crystal & system & method & remark & activation energy for reaction out of the adsorbed state from the Arrhenius equation at 250 °C [eV] & log10 of the rate constant from the adsorbed state in s⁻¹ at 250 °C & log10 of the reverse rate constant in s⁻¹ at 250 °C & log10 γ (γ = reaction probability per collision) at 250 °C \\
\hline
amorphous SiO$_{2}$ surface bearing 4.1 OH groups per nm² & reaction O-H* + SiH3(NiPr2) → O-SiH3* + HNiPr2 (SiH3(NiPr2) = (diisopropylamino)silane), 1.45 nm² supercell, gas pressure 10 Pa & transition-state theory on optB88-vdW//r²SCAN+rVV10 & r2SCAN+rVV10 missed its lab check on sticking probabilities; one patch of a glass that a learned potential made; the reference surface relaxed to a lower form; the slab has a lower form & 0.38 & 8.9 & 8.4 & 0.0 \\